DFT results

formula  symmetry  system  method  remark  result
α-quartz SiO2  P3221  interstitial Na, net spin 0 μB at charge +1 and 1 μB at charge 0  HISS  one charge is never the lowest (negative U); such values missed their lab check  vertical electron photoionization energy of the defect in charge state 0 4.27 eV; vertical PL energy, valence band hole captured by the defect at q = 0 4.71 eV
CrB-type AlHf  Cmcm  axes a < c < b  r²SCAN + Boltzmann transport with electron-phonon scattering  this method missed its lab check  phonon-limited electrical resistivity along a at 295 K 14.8 μΩ·cm; ρ<sub>b</sub>(295 K), phonon-limited 40.9 μΩ·cm; electrical resistivity due to phonon scattering at 295 K, current along c 34.9 μΩ·cm; phonon-limited resistivity 3/Tr(σ) at 295 K 24.8 μΩ·cm; electron mean free path λ at 295 K, from the ρλ product and the phonon-limited resistivity 5.24 nm
amorphous InGaZnO<sub>4</sub> with 6.9 OH groups/nm²  -  intact adsorbed Zr(NMe2)4, coverage 0.86 per nm²  r²SCAN on r²SCAN+rVV10 geometries  one small patch, and a learned potential made the glass; the surface is metastable, as it has a lower form; at best metastable, as a reacted form is lower  ΔE<sub>vac</sub> (adsorbate-covered minus adsorbate-free surface) -0.46 eV
amorphous In-Ga oxide (In:Ga = 3:1)  -  O atom (neighbours Ga at 1.85 Å (which has 4 O), In at 2.12 Å (4 O), In at 2.17 Å (6 O)), defect-free, quenched sample 2  r²SCAN  not checked against measurements; a learned potential made the glass  O 1s binding energy shift in the initial-state approximation, relative to the O mean in the pristine film 0.28 eV
CH<sub>3</sub>CHCH<sub>2</sub> adsorbed on the Al/Rh termination of RhAl(110)  -  -  rev-vdW-DF2  this method missed its lab check  E<sub>ads</sub> (negative if bound) -1.03 eV; E<sub>f</sub> (vs. CH<sub>4</sub>(g), H<sub>2</sub>(g)) 1.80 eV
H-covered Si(001)-2×1  -  reaction GeCl2(g) + H* → GeHCl2* (insertion in a surface bond) at a surface Si atom, 2.36 nm² cell  transition-state theory on HSE06-D3(BJ)//r²SCAN+rVV10  not checked against measurements  log10 of the pseudo-first-order rate constant (s⁻¹) for reaction of a free site with the gas at 1 Torr and 400 °C -2.4; log10 of the pseudo-first-order rate constant (s⁻¹) for reaction of a free site with the gas at 1 Torr and 600 °C -1.5; log10 of the pseudo-first-order rate constant (s⁻¹) for reaction of a free site with the gas at 1 Torr and 800 °C -0.9; log10 of the pseudo-first-order rate constant (s⁻¹) for reaction of a free site with the gas at 1 Torr and 1000 °C -0.4; log10(k/s⁻¹) from the adsorbed state at 400 °C 3.8; log10(k/s⁻¹) from the adsorbed state at 600 °C 5.8
elementary step Ti(NH2)I2* → TiI2* + NH2* on TiN(100) with mixed N/Ti termination  -  -  r²SCAN+rVV10//rev-vdW-DF2  the same calculation in rev-vdW-DF2 missed its lab check  activation energy from the adsorbed reactant 1.37 eV
pristine Mo(110)  -  reaction [O]* + MoCl5 → Cl* + [O]MoCl4 at a full inhibitor layer of butanoic acid (bound by nPrCOOH → C4H7O* + O* + ½ H2; 3.9 per nm²), 1.54 nm² cell, gas at 10 Pa  transition-state theory on r²SCAN+rVV10  not checked against measurements; the adsorbed precursor is ionized, so this holds only at about one per cell; with estimated vibrations  log₁₀ of the net reaction rate per surface site (s⁻¹) at 250 °C, side reactions ignored 2.6; log₁₀ of the net reaction rate per surface site (s⁻¹) at 400 °C, side reactions ignored 2.6; log₁₀ of the net reaction rate per surface site (s⁻¹) at 550 °C, side reactions ignored 2.2
reaction CF<sub>3</sub>CH<sub>2</sub>CH<sub>3</sub>(g) → CH<sub>3</sub>CH<sub>2</sub>CF<sub>2</sub>(g) + F(g)  -  parent molecule: 1,1,1-trifluoropropane  B2GP-PLYP-D3(BJ)//ωB97X-D3(BJ)  not checked against measurements  BDE at 0 K 5.34 eV
freestanding HfO<sub>2</sub> membrane with (010) faces and 12 cation layers, derived from the monoclinic P21/c polymorph  -  bare  PBEsol on r²SCAN+rVV10 geometries  not checked against measurements  surface energy σ (mean of both faces) 1.50 J/m^2; energy above the bulk monoclinic (P21/c) polymorph 205.3 meV per cation; unsigned vacuum potential jump ΔV<sub>vac</sub> between opposite faces 0.00 eV
gaseous Pt(tfac)2  -  tfac: trifluoroacetylacetonato  PBE0-D3(BJ)  -  Pt-O bond distance, center to ligand 1.974 angstrom; intrinsic atomic orbital charge on the central Pt 0.86 e; q(Pt) of the central atom from Bader analysis 1.03 e
amorphous In2O3  -  O atom (bonded to 4 In; 3.40 Å from the defect) at interstitial H (charge +1; as a hydroxyl; nearest metals In at 2.6 Å, In at 2.6 Å, In at 2.8 Å, In at 2.8 Å and In at 3.5 Å)  LAK on r²SCAN geometries  such values missed their lab check; a learned potential made the glass  ¹⁷O C_Q -2.28 MHz
NH<sub>2</sub>/NH-terminated amorphous Si<sub>3</sub>N<sub>4</sub> (4.3 NH<sub>2</sub>/nm², 4.3 NH/nm²)  -  reaction Mo(CO)6 → Mo(CO)5* + CO at a full inhibitor layer of butanal (bound by butanal → C4H8O*; 0.9 per nm²), 1.16 nm² cell  r²SCAN+rVV10  one patch of a glass that a learned potential made; the slab has a lower form  TS bond length of the reacting Mo–N pair 2.85 angstrom; TS bond length of the reacting Mo–C pair 2.74 angstrom
BHCl<sub>2</sub>(a) → BHCl(a) + Cl(a) on the Ir(111) facet  -  -  harmonic transition-state theory on optB88-vdW//rev-vdW-DF2  the same calculation in rev-vdW-DF2 missed its lab check on barriers  log10 of the forward rate constant in s⁻¹ at 200 °C 11.6; log10 of the forward rate constant in s⁻¹ at 300 °C 11.9; log10 of the forward rate constant in s⁻¹ at 400 °C 12.0; log10 of the reverse rate coefficient in s⁻¹ per surface site at 300 °C, for unit coverages of the reacting species 8.5; log10 of the reaction probability per gas-surface collision at 300 °C 0.0
cubic Sn<sub>3</sub>Y  -  r2SCAN structure  LAK + Boltzmann transport with a constant mean free path  not checked against measurements  transverse orbital magnetoresistance Δρ/ρ at Bλ = 100 T nm (averaged over three axes) 2.4 %; transverse orbital magnetoresistance Δρ/ρ at Bλ = 1000 T nm (averaged over three axes) 52 %; three-axis-averaged longitudinal orbital magnetoresistance at Bλ = 100 T·nm 1.8 %; three-axis-averaged longitudinal orbital magnetoresistance at Bλ = 1000 T·nm 24 %
gas-phase dissociation RhCp(chd)⁺ → Rh(chd)⁺ + Cp  -  chd: 1,3-cyclohexadiene  ωB97M-V//ωB97X-D3(BJ)  not checked against measurements  fragmentation energy at 0 K 3.59 eV